Simulation summary

HSE06 on r2SCAN geometries gives an O atom (bonded to 1 In, 2 Ga and 1 Zn; 3.75 Å from the defect) at an O vacancy holding one H (charge -1; as H on metal; the missing O was bonded to 2 In and 1 Zn; nearest metals In at 2.0 Å, In at 2.1 Å, Zn at 2.7 Å, Zn at 3.5 Å and In at 3.6 Å) in amorphous InGaZnO4 of low density (5.53 g/cm³) (remark: such values missed their lab check; a learned potential made the glass; it may ionize in a larger cell; metals trap two of the electrons, and in HSE06 such forms are almost never as stable as charge +1) a ¹⁷O quadrupole coupling C_Q (eQV_zz/h) of 4.89 MHz.

r²SCAN gives an O atom (bonded to 3 In and 1 Ga; 3.63 Å from the defect) at interstitial H (charge -1; as a hydroxyl; nearest metals Zn at 2.3 Å, Ga at 2.4 Å, In at 2.6 Å, In at 2.6 Å and In at 2.9 Å) in amorphous In-Ga-Zn oxide (In:Ga:Zn = 10:1:1) (remark: such values missed their lab check; a learned potential made the glass; it may ionize in a larger cell; metals trap two of the electrons, and in HSE06 such forms are almost never as stable as charge +1; includes a lasting rearrangement of the glass; the sign means little, as η is near 1) a ¹⁷O quadrupole coupling C_Q (eQV_zz/h) of 1.68 MHz and an EFG asymmetry parameter η of 0.92.

r²SCAN predicts that an O atom (bonded to 3 In and 1 Ga at 1.92 to 2.32 Å) in amorphous In-Ga-Zn oxide (In:Ga:Zn = 2:1:1) (defect-free, quenched sample 2) (remark: such values missed their lab check; a learned potential made the glass) has a ¹⁷O quadrupole coupling C_Q (eQV_zz/h) of -2.33 MHz and an EFG asymmetry parameter η of 0.28.

r2SCAN with semicore states gives an O atom (bonded to 1 In, 2 Ga and 1 Zn at 1.92 to 2.26 Å) in amorphous multicomponent oxide with In, Ga and Zn cations in a mole ratio of 2:2:1 (quenched structure 2, no defects) (remark: such values missed their lab check; a learned potential made the glass) a ¹⁷O quadrupole coupling C_Q (eQV_zz/h) of -2.53 MHz.